ZrRhPdCu in #47 by PBEsol → bulk modulus K 194 GPa
CdTe in #36 by PET-OMAD-S (machine-learned potential) → bulk modulus K 40 GPa; vs measured: CdTe (zincblende, F-43m): bulk modulus 44.5 GPa
Sn2Pb3Se6 in #5 by PBEsol → bulk modulus K 31 GPa
Ca3Al2Te6 in #146 by PBEsol → bulk modulus K 19 GPa
In2Ga2AlAs5 in #119 by PET-OMAD-S (machine-learned potential) → bulk modulus K 60 GPa
Al8NP7 in #115 by GFN1-xTB (tight binding) → bulk modulus K 71 GPa
Ca2BiInS5 in Cmc21 by PBEsol → bulk modulus K 51 GPa
ordered MgS0.8Te0.2 in #119 by PBE0-1/3 → bulk modulus K 55 GPa
LaNiB2 in #38 by r2SCAN → bulk modulus K 118 GPa
HfRuTi2N2 in #6 by PBEsol → bulk modulus K 223 GPa
Zn7Se2S4Te in #8 by Stillinger-Weber (force field) → bulk modulus K 86 GPa
W6Al2GaC3 in #8 by PBEsol → bulk modulus K 239 GPa
RbKLiP in #186 by PET-OMat-S (machine-learned potential) → bulk modulus K 10 GPa
CaLa3Cd4Si4 in #12 by PBEsol → bulk modulus K 64 GPa
Pb4SSe2Te in #160 by PET-MAD-S 1.6 (machine-learned potential) → bulk modulus K 47 GPa
HfTiP in #189 by PBEsol → bulk modulus K 174 GPa
AlNb2MoW2 in C2/m by r2SCAN → bulk modulus K 221 GPa
BaZrCo2 in P4/mmm by HSE06 → bulk modulus K 49 GPa
AgZnAlSe3 in #8 by PBEsol → bulk modulus K 62 GPa
NiPtPd8Bi2 in #12 by PBEsol → bulk modulus K 175 GPa
Mg2CdZnO4 in #111 by PBEsol+U → bulk modulus K 120 GPa
TiNb2Pt in P42/mmc by PET-OMat-S (machine-learned potential) → bulk modulus K 181 GPa
SrSnS2 in #166 by PBEsol → bulk modulus K 57 GPa
Ti6ZnSn2 in #189 by PBEsol → bulk modulus K 121 GPa
In2GaTe3 in #164 by vdW-DF2 → bulk modulus K 25 GPa
CuInSe2 in #156 by LDA → bulk modulus K 65 GPa; vs measured: CuInSe2 (chalcopyrite, I-42d): bulk modulus 62 GPa
TiNbCu3Al3 in #99 by PET-OMAD-S (machine-learned potential) → bulk modulus K 121 GPa
Ba3ZrAl2O9 in #164 by MACE-MPA-0 (machine-learned potential) → bulk modulus K 132 GPa
Ga3B4P7 in #119 by MACE-MPA-0 (machine-learned potential) → bulk modulus K 103 GPa
CsCuAlF6 in C2 by PBEsol → bulk modulus K 37 GPa
TaHfS3Se in #156 by rVV10 → bulk modulus K 42 GPa
Mg2Hg5Te7 in R3m by PET-OMat-S (machine-learned potential) → bulk modulus K 33 GPa